Computed values

Formula, Symmetry, Theory, Average distance from Ta to its 6 nearest neighbors [angstrom]
TaTiCN, C2/m, r2SCAN, 2.194